With r²SCAN+rVV10, we obtain for K$_4$AuBrCl$_2$ [P2/m] an effective electron mass in the b direction of 0.30 m_e, a m$_e$* at 19° from a of 1.1 m_e and an electron effective mass at 19° from c* of 2.5 m_e.
With r²SCAN+rVV10, we obtain for KYTe2 [R-3m] a m$_e$* (∥ ab) of 0.43 m_e and a m$_e$*[001] of 0.75 m_e.
Calculations on BaPaTaS$_6$ [P$\bar{3}$1c] with r²SCAN+rVV10 yield a m$_e$* (∥ ab) of 5.3 m_e and a m$_e$*[001] of 20 m_e.
Calculations on Na$_2$AgPdO$_4$ [P2/m] with r2SCAN yield an electron effective mass along a direction 9° from [001] of 2.4 m_e, an effective electron mass in the b direction of 7.5 m_e and a m$_e$* (9° from a*) of 10 m_e.
Calculations on Cs2TiI5Br [#107] with r²SCAN+rVV10 yield a m$_e$* (∥ ab) of 1.5 m_e and a m$_e$*[001] of 8.3 m_e.
Calculations on MgGeTe$_2$ [R$\bar{3}$m] with r²SCAN+rVV10 yield a m$_e$* (∥ ab) of 0.22 m_e and a m$_e$*[001] of 0.20 m_e.
With r2SCAN, we obtain for KHgRu2O8 [P-1] an effective mass of electrons at an angle of 24° to [1$\bar{1}$1] of 1.7 m_e and an electron effective mass along a direction 17° from [001] of 4.7 m_e.
Calculations on Rb2BaUSe4 [#10] with r²SCAN+rVV10 yield a m$_e$* at 2° from a of 1.9 m_e and an effective electron mass in the b direction of 2.0 m_e.